First-principles data

When a missing O atom in rutile (TiO2) (charge 0, spin 1, about C1 symmetry, nucleus: O with 3 Ti at 1.87 to 2.00 Å, 9.32 Å from the atom with the most spin) is calculated with PBEsol on HSE06 geometries (remark: the sign means little, as η is near 1), the ¹⁷O quadrupole coupling constant is -1.13 MHz. We ran G0W0@ωB97X-D3(BJ)//ωB97X-D3(BJ) on gaseous Zn(NEt2)2 (name: bis(diethylamido)zinc) and found that its binding energy of occupied level 1, counted from the highest, with levels of like energy grouped is 7.7 eV. We ran DD-PBE0 on HSE06 geometries on a complex of an In atom occupying a Ga lattice site and a missing Ga atom in monoclinic Ga2O3 (charge -2, spin 1/2, on the Ga site with 4 O at a mean 1.84 Å and the Ga site with 6 O at a mean 2.00 Å, about Cs symmetry, nucleus: Ga with 6 O at 1.87 to 2.19 Å, part of the defect, 6.53 Å from the atom with the most spin) and found that its ⁶⁹Ga quadrupole coupling constant is -37.1 MHz and its site spin magnetisation (Voronoi-cell integration) is 0.000 electrons. When a complex of an Al atom occupying a Ge lattice site and a P atom occupying a Ge lattice site in α-quartz GeO2 (charge 0, C1 symmetry, local vibrational mode: the 8th highest of 12, in a phonon gap) is calculated with r2SCAN meta-GGA, the KE(O)/KE(mode) for O at 1.55 Å from defect P (higher ratio of 2 such atoms) is 0.30, the fractional contribution to the mode's kinetic energy from the smaller contributor of 2 oxygen atoms 1.55 Å from the defect's phosphorus is 0.12, the fractional contribution to the kinetic energy of the mode from one oxygen atom located 1.50 Å from the defect phosphorus is 0.12, the fractional contribution to the kinetic energy of the mode from one oxygen atom located 1.56 Å from the defect phosphorus is 0.12, the kinetic energy distribution (KED) fraction for the P atom in the defect is 0.09 and the fractional contribution to the kinetic energy of the mode from one oxygen atom located 1.73 Å from the defect aluminum is 0.02.